First-principles data

Calculations on Mn on Sn's site in rutile SnO2 (P42/mnm) (neutral, 3 unpaired electrons, 1e20 defects/cm³, 300 K, relaxation-time approximation) with r2SCAN + T-matrix and Boltzmann transport (remark: this method missed its lab check; leaves out scattering by the defect's spin or reorientation) yield a phonon frequency (below which 50% of the heat is carried) of 2.8 THz and a phonon mean free path (below which 50% of the heat is carried) of 86 nm.
Calculations on the point defect Fe_i in beta-Ga2O3 (charge +3, 5 unpaired electrons, no free-carrier scattering, 1e20 defects/cm³, 300 K, relaxation-time approximation) with PBEsol (partly with r2SCAN force constants) + T-matrix and Boltzmann transport (remark: the same calculation in r2SCAN missed its lab check on dopants that give free carriers; the defect's scattering is probably a little low; leaves out scattering by the defect's spin or reorientation; rough, as a distortion around the defect is nearly unstable) yield a phonon frequency (below which 50% of the heat is carried) of 1.7 THz and a phonon mean free path (below which 50% of the heat is carried) of 68 nm.
With HSE06 (partly with r2SCAN force constants) + T-matrix and Boltzmann transport, we obtain for Co on Al's site in wurtzite AlN (P63mc) (charge +1, 5 unpaired electrons, no free-carrier scattering, 1e20 defects/cm³, 300 K, relaxation-time approximation) (remark: the same calculation in r2SCAN missed its lab check on dopants that give free carriers; the defect's scattering is probably a little low; leaves out scattering by the defect's spin or reorientation) a phonon frequency (below which 50% of the heat is carried) of 3.5 THz and a phonon mean free path (below which 50% of the heat is carried) of 550 nm.
With PBEsol (partly with r2SCAN force constants) + T-matrix and Boltzmann transport, we obtain for the Se vacancy in Se1 Zn1 (charge +2, no free-carrier scattering, 1e20 defects/cm³, 300 K, relaxation-time approximation) (remark: the same calculation in r2SCAN missed its lab check on dopants that give free carriers; the defect's scattering is probably a little low; a lower structure may have been missed; this charge state may not be the stable one) a phonon frequency (below which 50% of the heat is carried) of 1.0 THz and a phonon mean free path (below which 50% of the heat is carried) of 120 nm.
With r2SCAN + T-matrix and Boltzmann transport, we obtain for the point defect H_i in Te1 Zn1 (charge -1, no free-carrier scattering, 1e20 defects/cm³, 300 K, relaxation-time approximation) (remark: this method missed its lab check on dopants that give free carriers; the defect's scattering is probably a little low; rough, as an atom is too loosely held to be harmonic) a phonon frequency (below which 50% of the heat is carried) of 1.1 THz and a phonon mean free path (below which 50% of the heat is carried) of 50 nm.
With r2SCAN + T-matrix and Boltzmann transport, we obtain for the point defect Ag_Zn in Ga1 In1 O4 Zn1 (R3m) (ordered model, charge +1, no free-carrier scattering, 1e20 defects/cm³, 300 K, relaxation-time approximation) (remark: this method missed its lab check on dopants that give free carriers; the defect's scattering is probably a little low; the real, disordered material conducts heat much less well) a phonon frequency (below which 50% of the heat is carried) of 1.3 THz and a phonon mean free path (below which 50% of the heat is carried) of 220 nm.
Calculations on Au on In's site in bixbyite In2O3 (Ia-3) (S6-symmetric In site, neutral, 1e20 defects/cm³, 300 K, relaxation-time approximation) with r2SCAN + T-matrix and Boltzmann transport (remark: this method missed its lab check) yield a phonon frequency (below which 50% of the heat is carried) of 1.4 THz and a phonon mean free path (below which 50% of the heat is carried) of 120 nm.
With PBEsol (partly with r2SCAN force constants) + T-matrix and Boltzmann transport, we obtain for Cl on N's site in BN (F-43m) (neutral, 1e20 defects/cm³, 300 K, relaxation-time approximation) (remark: the same calculation in r2SCAN missed its lab check; from a small supercell, whose images affect the defect strongly) a phonon frequency (below which 50% of the heat is carried) of 5.3 THz and a phonon mean free path (below which 50% of the heat is carried) of 610 nm.
With HSE06 (partly with r2SCAN force constants) + T-matrix and Boltzmann transport, we obtain for the point defect Na_Ge in Ge (charge -3, Na relaxed off the site, like an interstitial beside a vacancy, no free-carrier scattering, 1e20 defects/cm³, 300 K, relaxation-time approximation) (remark: the same calculation in r2SCAN missed its lab check on dopants that give free carriers; from a small supercell, whose images affect the defect strongly; rough, as an atom is too loosely held to be harmonic) a phonon frequency (below which 50% of the heat is carried) of 0.85 THz and a phonon mean free path (below which 50% of the heat is carried) of 1100 nm.
With r2SCAN + T-matrix and Boltzmann transport, we obtain for the point defect Ta_i in Ga1 N1 (charge +3, no free-carrier scattering, 1e20 defects/cm³, 300 K, relaxation-time approximation) (remark: this method missed its lab check on dopants that give free carriers; the defect's scattering is probably a little low) a phonon frequency (below which 50% of the heat is carried) of 2.3 THz and a phonon mean free path (below which 50% of the heat is carried) of 130 nm.
Calculations on the point defect Al_i in Ga1 P1 (charge +1, no free-carrier scattering, 1e20 defects/cm³, 300 K, relaxation-time approximation) with HSE06 (partly with r2SCAN force constants) + T-matrix and Boltzmann transport (remark: the same calculation in r2SCAN missed its lab check on dopants that give free carriers; the defect's scattering is probably a little low; may not be converged in the phonon mesh) yield a phonon frequency (below which 50% of the heat is carried) of 1.2 THz and a phonon mean free path (below which 50% of the heat is carried) of 850 nm.
Calculations on the point defect Gd_C in 4H-SiC (4H polytype, quasi-cubic (k) C site, charge +2, 1 unpaired electron, Gd relaxed off the site, no free-carrier scattering, 1e20 defects/cm³, 300 K, relaxation-time approximation) with PBEsol (partly with r2SCAN force constants) + T-matrix and Boltzmann transport (remark: the same calculation in r2SCAN missed its lab check on dopants that give free carriers; the defect's scattering is probably a little low; leaves out scattering by the defect's spin or reorientation; may not be converged in the phonon mesh; from a small supercell, whose images affect the defect strongly; rough, as its distortion may be an artifact of one k-point) yield a phonon frequency (below which 50% of the heat is carried) of 4.0 THz and a phonon mean free path (below which 50% of the heat is carried) of 82 nm.
With HSE06 (partly with r2SCAN force constants) + T-matrix and Boltzmann transport, we obtain for the point defect Co_Zn in O1 Zn1 (charge +1, 4 unpaired electrons, no free-carrier scattering, 1e20 defects/cm³, 300 K, relaxation-time approximation) (remark: the same calculation in r2SCAN missed its lab check on dopants that give free carriers; the defect's scattering is probably a little low; leaves out scattering by the defect's spin or reorientation; the change in the bonds probably reaches beyond the atoms calculated) a phonon frequency (below which 50% of the heat is carried) of 2.0 THz and a phonon mean free path (below which 50% of the heat is carried) of 180 nm.